{"formula": "ZnInAlTe3Se", "sg": "P1", "xc": "r2SCAN+rVV10 and r2SCAN", "polaron effective mass m_p* (holes) [m_0]": 0.49}
{"formula": "LiBaNpSe3", "sg": "Cmcm", "xc": "r2SCAN+rVV10", "calculated band gap with SOC [eV]": 0.28}
{"formula": "RbPuAu2Sb2", "sg": "P-3m1", "xc": "r2SCAN+rVV10", "Au NQCC (absolute value) [MHz]": 492, "maximum gold nuclear quadrupole resonance (NQR) frequency [MHz]": 246, "antimony electric field gradient (EFG) asymmetry parameter": 0.05}
{"formula": "LaNi4Cu", "sg": "Cmmm", "xc": "r²SCAN", "T_ord (mean field) [K]": 60, "asymptotic Curie temperature [K]": 60}
{"formula": "weberite-type Y3TaO7", "sg": "C2221", "case": "yttrium-site gadolinium, 4a (-0.03, 0, 0), allowed μ_i giving the lowest defect ΔH_f", "xc": "r2SCAN with HSE06 band edges", "remark": "Its formation energy is below zero at every Fermi level, so either the crystal takes up this defect in bulk, or a competing phase that would limit it isn't listed", "defect formation energy at the valence band maximum (q = 0) [eV]": -0.11, "defect formation energy at the valence band maximum (q = -1) [eV]": 4.40, "defect formation energy at the valence band maximum (q = -2) [eV]": 8.47}
{"formula": "BaPt2In", "sg": "R-3m", "xc": "r²SCAN", "EFG V_zz (Pt) [×10²¹ V/m²]": 22.8, "platinum electric field gradient (EFG) asymmetry parameter": 0.00}
{"formula": "Y4Zr3O12", "sg": "P-1", "case": "interstitial Zr, in the growth that favours it most", "xc": "r2SCAN with HSE06 band edges", "defect formation energy E^f for a mid-gap Fermi level [eV]": -0.65}
{"formula": "La3RuI3", "sg": "P21/m", "case": "conduction electrons", "xc": "r2SCAN+SOC", "remark": "The undoped crystal's own electrons and holes change the coefficient by 10 μV/K or more up to 10²⁰ per cm³ at 300 K, up to 10²¹ at 600 K and up to 10²¹ at 900 K, and the second set's often at heavier doping and lower temperature too. Those values, of which some even have their sign reversed, hang on the overlap, and on giving electrons and holes the same relaxation time. r2SCAN can close a real gap", "(PF/τ)_max (900 K) [×10¹⁰ W/(m K² s)]": 2.5}